Simulation summary

DFT-PBEsol gives indium incorporated on the calcium sublattice (InCa) in CaCl2 (No. 136) (substituted fraction x = 1/8) a substitution energy of 4.97 eV.

DFT-PBEsol predicts that indium incorporated on the zinc sublattice (InZn) in ordered Zr0.5Ti0.5Zn2 (No. 216) (substituted fraction x = 1/16) has a substitution energy of 0.48 eV.